- TiPt3S4Se4 (P3m1), at 1 GPa: r2SCAN+D3(BJ) density of states within about 0.4 eV of the Fermi energy 0.242 states/eV per atom
- NpB2Si (R-3m): r2SCAN density of states within about 0.4 eV of the Fermi energy 0.527 states/eV per atom, degree of spin polarisation around E_F 32.33 %, largest atomic spin magnetic moment 3.511 μB
- Hf3TiTa4Si4 (Amm2), uniaxially strained by -3% along [010]: HSEsol density of states within about 0.4 eV of the Fermi energy 0.354 states/eV per atom
- Ca4Ni4Si3Ge (R3): HSE06 density of states within about 0.4 eV of the Fermi energy 0.247 states/eV per atom
- Mn2Ag5Ga (Pbam): MS0 (remark: not the ground state) density of states within about 0.4 eV of the Fermi energy 0.409 states/eV per atom, degree of spin polarisation around E_F -29.47 %, largest atomic spin magnetic moment 4.231 μB
- Pd2As (Cmc21), -3.6% biaxial strain in the (001) plane, other dimensions held: AM05 density of states within about 0.4 eV of the Fermi energy 0.344 states/eV per atom
- Ni2Cu5 (C2/c), at the lattice parameters of Pd2Cu5: r2SCAN density of states within about 0.4 eV of the Fermi energy 0.830 states/eV per atom
- ordered Sr0.25Ca1.75Ni (P1): HSE06 density of states within about 0.4 eV of the Fermi energy 0.552 states/eV per atom
- Au12Zn3Cu (Im-3m), (001)-plane biaxial strain: +2.4%: LDA (remark: doubtful: the k-mesh, or the interpolation on it, may be too coarse) density of states within about 0.4 eV of the Fermi energy 0.327 states/eV per atom
- AgZnTe2 (Fdd2): r2SCAN density of states within about 0.4 eV of the Fermi energy 0.562 states/eV per atom
- Pb4Zn2Se5Te (P3m1), on the lattice of Cd4Zn2Se5Te: BEEF-vdW density of states within about 0.4 eV of the Fermi energy 0.165 states/eV per atom
- Hf4ZrSTe9 (Cm): OFR2 density of states within about 0.4 eV of the Fermi energy 0.234 states/eV per atom
- NbPdSi (Pnma), +2.4% biaxial strain in the (010) plane, other dimensions held: r2SCAN density of states within about 0.4 eV of the Fermi energy 0.543 states/eV per atom, mean in-plane stress σ_∥ (positive = tensile) 9.299 GPa
- BaLuP2O8 (P-3m1): optB86b-vdW density of states within about 0.4 eV of the Fermi energy 0.782 states/eV per atom
- Ba3Sr3SnPb2Ge3 (C2): HSE12s+SOC density of states within about 0.4 eV of the Fermi energy 0.331 states/eV per atom
- Cu4MnNiGe2S8 (Amm2): TM density of states within about 0.4 eV of the Fermi energy 0.357 states/eV per atom, degree of spin polarisation around E_F 1.02 %, largest atomic spin magnetic moment 4.076 μB
- Ba2Pd3P3 (Immm): PBEsol density of states within about 0.4 eV of the Fermi energy 0.383 states/eV per atom
- CrN (I4/mmm): optB86b-vdW density of states within about 0.4 eV of the Fermi energy 0.789 states/eV per atom, largest atomic spin magnetic moment 2.219 μB; vs measured: CrN (phase not stated): ordered moment 2.36 μB (for Cr, 4.2 K, low-temperature distorted phase, neutron diffraction)
- InB6N4As3 (Imm2), (010)-plane biaxial strain: -2.4%: r2SCAN density of states within about 0.4 eV of the Fermi energy 0.057 states/eV per atom, strain energy per atom 18.60 meV atom⁻¹, mean in-plane stress σ_∥ (positive = tensile) -12.13 GPa
- Hf4ZrSe8Te2 (P3m1): r2SCAN+rVV10 density of states within about 0.4 eV of the Fermi energy 0.170 states/eV per atom
- HfPd9Si2 (P4/mmm): HISS density of states within about 0.4 eV of the Fermi energy 0.183 states/eV per atom
- Ti4GaC3 (P6_3/mmc), (0001)-plane biaxial strain: -1%: PBEsol density of states within about 0.4 eV of the Fermi energy 0.267 states/eV per atom, strain energy per atom 3.429 meV atom⁻¹, mean in-plane stress σ_∥ (positive = tensile) -4.724 GPa
- WMoRe2Te8 (Imm2): r2SCAN (remark: doubtful: the average over energy may be far from the value at the Fermi level itself, and can even change the other way) density of states within about 0.4 eV of the Fermi energy 0.529 states/eV per atom
- W4PdGaS8 (F-43m): HSE12s (remark: doubtful: the average over energy may be far from the value at the Fermi level itself, and can even change the other way) density of states within about 0.4 eV of the Fermi energy 0.403 states/eV per atom